Q: What does vdW-DF-cx give for Ga3As2Sb (11-20) (space group P3m1) (4.1 Å thick film)?
A: The CBM depth below vacuum is 3.9 eV.

Q: What does r2SCAN meta-GGA give for the Al_C defect in cubic diamond (carbon) (1 out of 32)?
A: The calculated max. energy gap near E_F is 3.569 eV and the calculated occupied-unoccupied gap is 0.000 eV.
When undoped C (diamond, Fd-3m) is measured, the band gap is 5.47 eV (300 K).

Task: estimate the DFT (PBE) result for NbWMo (space group Fmm2).
Answer: DOS within ~0.2 eV of E_F 0.481 states/eV per atom and average band velocity magnitude at E_F 8.103 10⁵ m/s

Q: What does DFT (PBE) give for the (010) surface of GeSi5 (space group Imm2) (11.7 Å film, hydrogen-capped)?
A: The nucleus-to-nucleus film thickness excluding hydrogen atoms is 9.767 angstrom and the minimum pair distance r_min (H atoms omitted) is 2.362 angstrom.

Task: estimate the PBEsol+U result for ordered Cd0.5Zn0.5AlGaO4 (space group Imm2).
Answer: ΔE_mix vs. F-43m CdZnGa4O8 and F-43m CdZnAl4O8 5.126 meV/atom

Q: What does DFT (PBEsol) give for N substituting for O (site 1 of 4) in Ba3ZrSn2O9 (space group P4/mmm) (1 in 18) (remark: doubtful)?
A: The maximum site-projected spin moment is 0.513 Bohr magnetons.

Q: What does DFT (PBEsol) give for B substituting for C (next to 2 Si and 2 Sn) in Sn4Si4C5Ge3 (space group Pm) (1 in 10)?
A: The ΔE_sub is -1.0 eV.

Task: estimate the r2SCAN meta-GGA result for W2Mo (001) (space group I4/mmm) (14.2 Å thick film).
Answer: WF 4.1 eV